First-principles data

Formula; Symmetry; System; Theory; Remark; Result
Cu2ZnSn0.75Ge0.25S4; I-4; random alloy; DFT-HSE06; -; "calculated energy gap including spin-orbit interaction 1.42 eV; calculated band gap bowing parameter 0.18 eV"
wurtzite AlN; P6_3mc; O-Zr pair (ON–ZrAl); DFT-HSE06; another spin is within 0.1 eV; spin magnetic moment in the 0 charge state 2 μB
rhombohedral UNa8O6; R-3; -; r2SCAN+rVV10; -; "E_exf per unit area 39.6 meV/Å²; E_exfoliation 77 meV atom⁻¹; exfoliation energy of the unrelaxed monolayer 47.8 meV/Å²; exfoliation energy E_exf referenced to a more stable stacking sequence 40.6 meV/Å²; Fermi-level DOS of the isolated layer 0.36 per eV per atom"
hexagonal GaN; -; Ca-P pair (CaGa–PN); DFT-HSE06; "Ca_Ga–P_N can rearrange into a lower defect; shallow levels aren't counted"; q_min (most negative stable charge) -1 e
CaF2; Fm-3m; F vacancy; PBE0; -; "charge-state transition level (+1/0) referenced to the VBM 8.06 eV; charge-state transition level (0/-1) referenced to the VBM 8.96 eV"
monoclinic HfO2; P2_1/c; Ca-S pair (CaHf–SO); DFT-HSE06; -; "association energy (Ca_Hf′′ + S_O^{••••} -> (Ca_Hf–S_O)^{••}, energy released on pairing) 2.73 eV; association energy (Ca_Hf′′ + S_O^{••} -> (Ca_Hf–S_O)^{×}, energy released on pairing) 1.76 eV; association energy (Ca_Hf′′ + S_O^{×} -> (Ca_Hf–S_O)′′, energy released on pairing) 0.37 eV"
epsilon-Bi2O3; -; Mg atom occupying a Bi lattice site (MgBi); r2SCAN with HSE06 band edges; -; "ZPL energy for electron capture by the 0 charge state 2.55 eV; dFC (electron capture, initial charge state 0) 1.24 eV; mean phonon energy ħω for electron capture at q = 0 42 meV; lower limit of the Huang-Rhys parameter for electron capture at q = 0 29.8; classical barrier for nonradiative electron capture in the 0 charge state 0.34 eV; free-to-bound emission peak (radiative electron capture, initial q = 0) 1.31 eV"
schafarzikite-type MgSb2O4; -; native Mg interstitial (Mg_i), in the growth limit that most favours this defect; r2SCAN with HSE06 band edges; further charges may be stable; energy of defect formation with the Fermi level at the gap centre 3.81 eV